DFT results

1. trigonal BaSnWO₆ (P312): DFT (PBEsol) volume 16 Å³/atom
2. tetragonal AgInGa₄S₄Se₄ (P-42m): DFT (PBEsol) volume 23 Å³/atom